Computed values

AlInSc2O6 (Cm) | MACE-MPA-0 (machine-learned potential) | Voigt–Reuss–Hill shear modulus: 38.67 GPa | Young's modulus E in the Hill approximation: 100.1 GPa | highest Γ-point phonon frequency of the simulation cell: 682.2 cm-1
monoclinic WNbSi4 (C2/m) | PET-MAD-S 1.6 (machine-learned potential) | Voigt–Reuss–Hill shear modulus: 159.1 GPa | Young's modulus E in the Hill approximation: 366.4 GPa | νH: 0.152 | longitudinal sound speed in the polycrystalline material: 7.070 km s⁻¹ | polycrystalline transverse sound velocity: 4.531 km s⁻¹ | Debye temperature ΘD from the average sound velocity: 616.4 K
monoclinic Sn4S5TeSe2 (Cm) | PET-OMat-S (machine-learned potential) | Voigt–Reuss–Hill shear modulus: 21.35 GPa | Young's modulus E in the Hill approximation: 53.29 GPa | highest Γ-point phonon frequency of the simulation cell: 292.4 cm-1 | Sn4S5Se3–Sn4S5Te3 mixing energy (R3m endmembers as reference): 5.093 meV atom⁻¹ | νH: 0.248 | longitudinal sound speed in the polycrystalline material: 3.639 km s⁻¹
B2TaNbO8 (I-4m2) | MACE-MPA-0+D3(BJ) (machine-learned potential) | Voigt–Reuss–Hill shear modulus: 141.1 GPa | Young's modulus E in the Hill approximation: 357.2 GPa | highest Γ-point phonon frequency of the simulation cell: 959.2 cm-1 | BNbO4–BTaO4 mixing energy (I41/amd endmembers as reference): -0.293 meV atom⁻¹ | νH: 0.266 | longitudinal sound speed in the polycrystalline material: 8.242 km s⁻¹
orthorhombic VTaTi2Si8 (C222) | SevenNet-l3i5 (machine-learned potential) | Voigt–Reuss–Hill shear modulus: 68.19 GPa | Young's modulus E in the Hill approximation: 178.8 GPa | highest Γ-point phonon frequency of the simulation cell: 424.9 cm-1 | TiVSi4–TiTaSi4 mixing energy (F222 endmembers as reference): -1.175 meV atom⁻¹
K3NaAg8S6 (Cm) | PET-OMAD-S (machine-learned potential) | Voigt–Reuss–Hill shear modulus: 9.53 GPa | Young's modulus E in the Hill approximation: 26.22 GPa | highest Γ-point phonon frequency of the simulation cell: 274.4 cm-1 | K2Ag4S3–Na2Ag4S3 mixing energy (C2/m endmembers as reference): 6.275 meV atom⁻¹ | νH: 0.376 | longitudinal sound speed in the polycrystalline material: 3.064 km s⁻¹
monoclinic ordered Ge0.1Si0.9 (Cm) | GFN1-xTB (tight binding) | Voigt–Reuss–Hill shear modulus: 45.33 GPa | Young's modulus E in the Hill approximation: 115.0 GPa | νH: 0.269 | Vickers hardness HV from an empirical formula: 6.845 GPa
Y2TaNbO8 (P1) | MACE-MPA-0 (machine-learned potential) | Voigt–Reuss–Hill shear modulus: 70.84 GPa | Young's modulus E in the Hill approximation: 182.8 GPa | highest Γ-point phonon frequency of the simulation cell: 742.9 cm-1 | YNbO4–YTaO4 mixing energy (P21 endmembers as reference): -0.132 meV atom⁻¹
monoclinic W4S3O5 (Cm) | MACE-MPA-0+D3(BJ) (machine-learned potential) | Voigt–Reuss–Hill shear modulus: 17.21 GPa | Young's modulus E in the Hill approximation: 45.53 GPa | νH: 0.323
monoclinic ordered Si0.75Ge0.25O2 (C2) | MACE-MPA-0 (machine-learned potential) | Voigt–Reuss–Hill shear modulus: 33.62 GPa | Young's modulus E in the Hill approximation: 59.71 GPa | SiO2–GeO2 mixing energy (P41212 endmembers as reference): 3.986 meV atom⁻¹
YNbO4 (P2/c) | SevenNet-l3i5 (machine-learned potential) | Voigt–Reuss–Hill shear modulus: 59.13 GPa | Young's modulus E in the Hill approximation: 155.5 GPa | νH: 0.315 | longitudinal sound speed in the polycrystalline material: 6.383 km s⁻¹ | polycrystalline transverse sound velocity: 3.319 km s⁻¹ | Debye temperature ΘD from the average sound velocity: 474.3 K
tetragonal ordered Cs0.5K0.5F (P4/mmm) | PBEsol | Voigt–Reuss–Hill shear modulus: 12.92 GPa | Young's modulus E in the Hill approximation: 33.63 GPa | elastic stiffness coefficient c11: 44.88 GPa | elastic stiffness coefficient c12: 25.35 GPa | elastic stiffness coefficient c13: 14.26 GPa
Hg4SeTeS2 (Pmm2) | Stillinger-Weber (force field) | Voigt–Reuss–Hill shear modulus: 18.97 GPa | Young's modulus E in the Hill approximation: 51.11 GPa | highest Γ-point phonon frequency of the simulation cell: 335.1 cm-1 | Hg4SeTe3–Hg4SeS3 mixing energy (Pmm2 endmembers as reference): 11.57 meV atom⁻¹ | νH: 0.347 | longitudinal sound speed in the polycrystalline material: 3.177 km s⁻¹
WMoO6 (Pc) | PET-OMat-S (machine-learned potential) | Voigt–Reuss–Hill shear modulus: 60.56 GPa | Young's modulus E in the Hill approximation: 138.6 GPa | νH: 0.144
rhombohedral ordered Ge1.5Si1.5N4 (R-3m) | PET-OMat-S (machine-learned potential) | Voigt–Reuss–Hill shear modulus: 199.6 GPa | Young's modulus E in the Hill approximation: 473.4 GPa | elastic stiffness coefficient c11: 560.9 GPa | elastic stiffness coefficient c12: 120.8 GPa | elastic stiffness coefficient c13: 73.70 GPa | elastic stiffness coefficient c33: 602.7 GPa
cubic MgO (F-43m) | PBE | Voigt–Reuss–Hill shear modulus: 47.99 GPa | Young's modulus E in the Hill approximation: 126.6 GPa | elastic stiffness coefficient c11: 144.3 GPa | elastic stiffness coefficient c12: 102.2 GPa | elastic stiffness coefficient c44: 82.48 GPa [observed: MgO (Fm-3m): Young's modulus = 310 GPa (ceramic, typical value); MgO (periclase, Fm-3m): shear modulus = 130 GPa (298 K)]
hexagonal Zn4AuY (P6/mmm) | PET-MAD-S 1.6 (machine-learned potential) | Voigt–Reuss–Hill shear modulus: 44.36 GPa | Young's modulus E in the Hill approximation: 114.0 GPa | elastic stiffness coefficient c11: 157.7 GPa | elastic stiffness coefficient c12: 56.68 GPa | elastic stiffness coefficient c13: 59.42 GPa | elastic stiffness coefficient c33: 129.8 GPa
orthorhombic PdCo3 (Imm2) | MEAM (force field) | Voigt–Reuss–Hill shear modulus: 117.0 GPa | Young's modulus E in the Hill approximation: 307.3 GPa | νH: 0.314 | longitudinal sound speed in the polycrystalline material: 6.734 km s⁻¹ | polycrystalline transverse sound velocity: 3.510 km s⁻¹ | Debye temperature ΘD from the average sound velocity: 505.4 K
orthorhombic PbSrO3 (Imma) | r2SCAN | Voigt–Reuss–Hill shear modulus: 47.99 GPa | Young's modulus E in the Hill approximation: 127.3 GPa | νH: 0.327 | longitudinal sound speed in the polycrystalline material: 4.943 km s⁻¹ | polycrystalline transverse sound velocity: 2.508 km s⁻¹ | Debye temperature ΘD from the average sound velocity: 339.9 K
L12 Au3Ag | PET-OMat-S (machine-learned potential) | Voigt–Reuss–Hill shear modulus: 17.55 GPa | Young's modulus E in the Hill approximation: 50.25 GPa | ΔE_mix vs. Fm-3m Ag and Fm-3m Au: -57.42 meV atom⁻¹
Al4PAs2Sb (Cmmm) | PET-OMat-S (machine-learned potential) | Voigt–Reuss–Hill shear modulus: 32.14 GPa | Young's modulus E in the Hill approximation: 84.52 GPa | highest Γ-point phonon frequency of the simulation cell: 316.2 cm-1 | νH: 0.315 | longitudinal sound speed in the polycrystalline material: 5.188 km s⁻¹ | polycrystalline transverse sound velocity: 2.696 km s⁻¹
monoclinic GaInSeTe (C2) | MACE-MPA-0 (machine-learned potential) | Voigt–Reuss–Hill shear modulus: 9.51 GPa | Young's modulus E in the Hill approximation: 22.88 GPa | νH: 0.203 | longitudinal sound speed in the polycrystalline material: 2.215 km s⁻¹ | polycrystalline transverse sound velocity: 1.352 km s⁻¹ | Debye temperature ΘD from the average sound velocity: 141.2 K
hexagonal LiNa2SbO4 (P-6m2) | MACE-MPA-0 (machine-learned potential) | Voigt–Reuss–Hill shear modulus: 15.15 GPa | Young's modulus E in the Hill approximation: 41.98 GPa | elastic stiffness coefficient c11: 95.67 GPa | elastic stiffness coefficient c12: 89.01 GPa | elastic stiffness coefficient c13: 27.27 GPa | elastic stiffness coefficient c33: 88.59 GPa
monoclinic AlIn5N4As2 (Cm) | PET-MAD-S 1.6 (machine-learned potential) | Voigt–Reuss–Hill shear modulus: 40.42 GPa | Young's modulus E in the Hill approximation: 106.9 GPa | highest Γ-point phonon frequency of the simulation cell: 669.3 cm-1
K4AgAuAs2 (C2/m) | revPBE | Voigt–Reuss–Hill shear modulus: 9.58 GPa | Young's modulus E in the Hill approximation: 24.66 GPa | νH: 0.288 | longitudinal sound speed in the polycrystalline material: 2.844 km s⁻¹ | polycrystalline transverse sound velocity: 1.553 km s⁻¹ | Debye temperature ΘD from the average sound velocity: 162.5 K
rhombohedral NiCu5O8 (R-3m) | CHGNet 0.3.0 (machine-learned potential) | Voigt–Reuss–Hill shear modulus: 28.08 GPa | Young's modulus E in the Hill approximation: 79.07 GPa | highest Γ-point phonon frequency of the simulation cell: 461.1 cm-1 | Ni3O4–Cu3O4 mixing energy (Fd-3m endmembers as reference): -9.917 meV atom⁻¹ | νH: 0.408 | longitudinal sound speed in the polycrystalline material: 5.553 km s⁻¹
triclinic SnSiGeO6 (P1) | SevenNet-0 (machine-learned potential) | Voigt–Reuss–Hill shear modulus: 20.02 GPa | Young's modulus E in the Hill approximation: 48.77 GPa | highest Γ-point phonon frequency of the simulation cell: 962.2 cm-1 | SnSi2O6–SnGe2O6 mixing energy (C2 endmembers as reference): 5.084 meV atom⁻¹ | νH: 0.218 | longitudinal sound speed in the polycrystalline material: 3.816 km s⁻¹
trigonal GeBi2Sb2Te7 (P3m1) | LDA | Voigt–Reuss–Hill shear modulus: 28.68 GPa | Young's modulus E in the Hill approximation: 70.52 GPa | elastic stiffness coefficient c11: 89.26 GPa | elastic stiffness coefficient c12: 19.92 GPa
cubic Ca6AsNSb2 (Fm-3m) | MACE-MPA-0 (machine-learned potential) | Voigt–Reuss–Hill shear modulus: 26.42 GPa | Young's modulus E in the Hill approximation: 67.45 GPa | highest Γ-point phonon frequency of the simulation cell: 317.1 cm-1 | νH: 0.276 | longitudinal sound speed in the polycrystalline material: 4.948 km s⁻¹ | polycrystalline transverse sound velocity: 2.751 km s⁻¹
hexagonal Y4As2S3 (P-6m2) | r2SCAN | Voigt–Reuss–Hill shear modulus: 33.39 GPa | Young's modulus E in the Hill approximation: 86.33 GPa | elastic stiffness coefficient c11: 122.0 GPa | elastic stiffness coefficient c12: 58.80 GPa | elastic stiffness coefficient c13: 31.21 GPa | elastic stiffness coefficient c33: 138.9 GPa
monoclinic Ti3TaGe2Si6 (C2) | PET-OMat-S (machine-learned potential) | Voigt–Reuss–Hill shear modulus: 103.2 GPa | Young's modulus E in the Hill approximation: 248.8 GPa | highest Γ-point phonon frequency of the simulation cell: 390.4 cm-1 | Ti2GeSi3–Ta2GeSi3 mixing energy (C2 endmembers as reference): -5.151 meV atom⁻¹
orthorhombic CoFeB (Ima2) | MACE-MPA-0 (machine-learned potential) | Voigt–Reuss–Hill shear modulus: 150.3 GPa | Young's modulus E in the Hill approximation: 372.9 GPa